DFT results

An In atom (bonded to 5 O; 3.58 Å from the defect) at an O vacancy holding two H (charge +2; as one H on metal and a hydroxyl; the missing O was bonded to 2 In and 1 Ga; nearest metals Ga at 1.7 Å, In at 2.0 Å, In at 2.3 Å, In at 3.6 Å and Zn at 4.6 Å) in low-density amorphous InGaZnO4 (4.75 g/cm³) was studied in r²SCAN (remark: such values missed their lab check, which had only other elements; a learned potential made the glass), where its ¹¹⁵In quadrupole coupling C_Q (eQV_zz/h) equals 285 MHz and its η (EFG) equals 0.64.
Within RPBE, the CsCl-type NiAl(110) / L12 Al3Sc(111) junction (bottom-to-top order, 10:4 surface-cell match, maximum strain 0.6%, 6° twist between close-packed rows of successive crystals) (remark: the same calculation in r2SCAN missed its lab check; an idealized interface) is found to have an adhesion energy of Al3Sc on NiAl of 1.96 J m⁻².
Within r²SCAN-D4//ωB97X-D3(BJ), gaseous BBr3(CO) (name: tribromo(carbonyl)boron) (remark: not checked against measurements) is found to have an IE_v of 9.67 eV, an AIE of 9.66 eV, a vertical first electron affinity of 0.78 eV, an adiabatic electron affinity (EA_a) of 1.93 eV and a vertical detachment energy of the anion of 3.07 eV.
Within harmonic transition-state theory on r²SCAN+rVV10//rev-vdW-DF2, the reaction Ru(dmbd)(CO)3* + O* → Ru(CO)3* + CH3C(CH2)C(CH3)CH2O* on Ru(10-15) (dmbd: 2,3-dimethylbutadiene) (remark: the same calculation in rev-vdW-DF2 missed its lab check on barriers; only an estimate, as no saddle converged) is found to have a log10 of the forward rate constant in s⁻¹ at 200 °C, per site at unit coverages of -13.0, a log10 of the forward rate constant in s⁻¹ at 300 °C, per site at unit coverages of -7.9, a log10 of the forward rate constant in s⁻¹ at 400 °C, per site at unit coverages of -4.3 and a log10(k_rev/s⁻¹) at 300 °C, per site at unit coverages of -13.3.